| Crystal | System | Theory | Remark | Magnitude of the difference between its faces' vacuum levels [eV] |
|---|---|---|---|---|
| free-standing α-PbO2-type (Pbcn) TiO2(110) slab with 4 cation layers | reference cell for hkl: 4.5 × 5.5 × 4.9 Å, adsorbate loading per face: 2 H2O per 35 Å² | LDA on r2SCAN+rVV10 geometries | not checked against measurements; sensitive to the arrangement of H | 0.01 |
| free-standing rock-salt (Fm-3m) GaN(110) slab with 10 cation layers | 2×2 supercell, 5 H2O adsorbed on each surface per 50 Å² cell | LDA on r2SCAN+rVV10 geometries | not checked against measurements; sensitive to the arrangement of H | 0.02 |